- alpha-cristobalite silicon dioxide: TPSS electron band mass 0.57 m_0; vs experiment: SiO2 (amorphous): electron mass = 0.5 m_e (film, tunnelling effective mass, thermally grown thin oxide, Fowler-Nordheim tunnelling)
- C₈H₂Cl₄O₄ (space group No. 12), at 3 GPa: HSE06+D3 (remark: doubtful) electron band mass 1.98 m_0